Simulation summary

formula; space group; system; method; result
AgInTe2; Pna21; Zn substituting for In, 1 in 8; DFT (r2SCAN); substitution energy 0.54 eV
Ti6InSb2 (titanium indium antimonide); P-62m; -; DFT (r2SCAN); theoretical band gap 0.00 eV
intermetallic Y3CuZn2 (101) surface; P4/mmm; film 13.2 angstroms in thickness; r2SCAN+D3(BJ)-ATM; work function 3.50 eV
Sc3NiC4; Immm; (100) surface, 3.4 Å film; DFT (r2SCAN); work function 3.13 eV